Calculated properties

- Hf0.5Zr0.5O2 (polar orthorhombic Pca2₁) doped with Ga on 12.5% of the cation sublattice and charge-balanced by vacancies on 3.12% of O sites, stress-free, one quasi-random Hf14Zr14Ga4O62 cell, single domain, axis 1 the long one and 3 along the polarization as counted from fluorite: HSE06 (remark: not checked against measurements; the polar phase is strongly distorted) elastic constant C44 71 GPa, elastic constant C55 48 GPa, elastic constant C66 79 GPa